DFT results

The recoil ejection of Al from the surface of aluminum (111) (clean starting surface, added oxygen coverage 4.8 nm⁻²) (0 K, 0.83 nm² cell, Al kicked outward along the normal, 8 Al-Al and 2 Al-O bonds to the surface, 0.70 Å below the topmost atom) was studied in r2SCAN molecular dynamics (remark: this method missed its lab check on differences between elements' cohesive energies; from the kinematics of one elastic head-on hit from behind, so not a sputtering threshold), where its E_min for He ions to deliver the threshold recoil equals 14.6 eV, its E_min for Ne ions to deliver the threshold recoil equals 6.72 eV, its E_min for Ar ions to deliver the threshold recoil equals 6.83 eV, its E_min for Kr ions to deliver the threshold recoil equals 8.93 eV, its E_min for Xe ions to deliver the threshold recoil equals 11.6 eV and its electron beam energy at the knock-on threshold equals 75.3 keV.
The reaction O-H* + Si(NMe2)4 → O-Si(NMe2)3* + HNMe2 (first ligand exchange) on hydroxylated α-cristobalite SiO₂(101) (single silanols, 4.9 OH/nm²) (1.63 nm² supercell) was studied in HSE06-D3(BJ)//r2SCAN+rVV10 (remark: not checked against measurements), where its E_ads before reaction (negative = bound) equals -1.00 eV, its energy of the separated products relative to the separated reactants equals -1.35 eV, its reaction energy at the best site found, after byproduct desorption and relative to the separated reactants equals -1.43 eV, its relative energy of the adsorbed product state before desorption (separated reactants = 0) equals -1.65 eV and its desorption energy E_des of the gaseous product equals 0.30 eV.
decomposition of adsorbed CH₃C to adsorbed CH₃ and adsorbed atomic carbon on Al-terminated Ni₂Al₃(10-11) was studied in RPBE//rev-vdW-DF2 (remark: not checked against measurements), where its Δ_rE for separately adsorbed species equals -0.04 eV.
O substituting for As (O_{As}) in zinc-blende AlAs (F-43m, no. 216) (total spin moment of 1 μB in the 0 charge state and 0 μB in the -1 charge state) was studied in r²SCAN (remark: one vibration describes it poorly; such values missed their lab check), where its S_HR in charge state 0, from the geometry of charge state -1 equals 56, its effective vibrational quantum ħΩ at charge 0 along the generalized coordinate Q between charge states 0 and -1 equals 15 meV, its S_HR in charge state -1, from the geometry of charge state 0 equals 28, its effective vibrational quantum ħΩ at charge -1 along the generalized coordinate Q between charge states 0 and -1 equals 22 meV and its emission linewidth at 0 K for hole capture by the -1 charge state equals 0.22 eV.